{"formula": "Ba2 O9 Sr1 Ti3", "sg": "#8", "xc": "HSE06", "calculated smallest direct gap [eV]": 3.772}
{"formula": "Ag1 Au2 Ni3 Pb2", "sg": "#38", "xc": "MS-B86bl", "density of states within about 0.2 eV of the Fermi level [states/eV per atom]": 0.692}
{"formula": "SrCaFeH6", "sg": "F-43m", "xc": "r2SCAN", "volume [Å³ per atom]": 10}
{"formula": "Ti2Ta2N3", "sg": "I4/mmm", "xc": "PBEsol+DMFT", "calculated band gap [eV]": 0.0}
{"formula": "MnGe3SSe3", "sg": "Cm", "xc": "BLYP", "remark": "not the ground state", "largest spin moment on one atom [μB]": 4.363}
{"formula": "Cu3BiO4", "sg": "P63/mmc", "xc": "HSE06+D3(BJ)", "largest spin moment on one atom [μB]": 0.499}
{"formula": "TaNb3Ni8Cu4", "sg": "Fmm2", "case": "at 2.5 GPa", "xc": "r2SCAN", "volume [Å³ per atom]": 12}
{"formula": "Sc5InN6", "sg": "P4/mmm", "case": "-3% biaxial strain in the (001) plane", "xc": "r2SCAN", "strain normal to the (001) plane [%]": 2.033}
{"formula": "Mg1 Se2 Te1 Zn2", "sg": "#156", "xc": "HSE06", "electron effective mass [electron masses]": 0.15}
{"formula": "Cr8InGa", "sg": "P4/m", "case": "+4.5% shear strain between [110] and [001]", "xc": "r2SCAN+SOC", "density of states within about 0.2 eV of the Fermi level [states/eV per atom]": 0.107, "largest spin moment on one atom [μB]": 2.346, "largest orbital moment on one atom, in size [μB]": 0.010}
{"formula": "Al2 Fe3 Sn1", "sg": "#164", "xc": "HSE06", "calculated band gap [eV]": 0.0}
{"formula": "B6 Bi3 P1 Sb2", "sg": "#156", "xc": "GAM", "volume [Å³ per atom]": 18}
{"formula": "Fe8 Ga1 N4", "sg": "#87", "xc": "PBEsol", "lattice constant a [Å]": 9.238, "lattice constant c [Å]": 2.822, "density [g/cm³]": 7.896, "mean distance to the nearest neighbour [Å]": 1.899}
{"formula": "Co2 Ni13", "sg": "#12", "case": "in the Fe₁₃Co₂ lattice", "xc": "PBEsol", "magnetic moment [μB per atom]": 0.7}
{"formula": "Cu3 Te4 Zn1", "sg": "#215", "xc": "PBEsol", "density of states within about 0.2 eV of the Fermi level [states/eV per atom]": 0.549}
{"formula": "Al2 C2 Ta1", "sg": "#71", "xc": "r2SCAN-L", "density of states within about 0.2 eV of the Fermi level [states/eV per atom]": 0.391}
{"formula": "Ca1 F6 Tc1", "sg": "#148", "case": "(0001) in-plane biaxial strain of -3%", "xc": "LDA", "calculated band gap [eV]": 0.0}
{"formula": "S1 Sb3 Sc5", "sg": "#193", "xc": "PBEsol", "formation energy [eV per atom]": -1.2}
{"formula": "B4 Mo3 Pt1", "sg": "#47", "case": "ε = +1.5% along [100], all other strain components zero", "xc": "PBEsol", "calculated band gap [eV]": 0.0}
{"formula": "As1 S1 Ta1", "sg": "#71", "xc": "HSE06", "calculated band gap [eV]": 0.0}
{"formula": "Ag6 Cu2 In1", "sg": "#71", "xc": "PBEsol", "formation energy [eV per atom]": 0.0}
{"formula": "Al4 N3 P1", "sg": "#160", "xc": "PBEsol", "remark": "without LO-TO splitting", "highest zone-center phonon [cm⁻¹]": 730}
{"formula": "ordered AuAl₀.₅In₀.₅O₂", "sg": "#166", "case": "in the Au₂AlGaO₄ lattice", "xc": "PBEsol", "calculated band gap [eV]": 0.0}
{"formula": "NaH6PO6", "sg": "P212121", "xc": "HSE06", "calculated band gap [eV]": 7.2}